At the SCAN level, Cd$_2$SnS$_3$ (No. 71) shows a density of states within about 0.2 eV of the Fermi energy of 0.092 states/eV per atom.

According to HSE, RhNi$_4$ (No. 139) has a magnetization M of 0.92 μB/atom.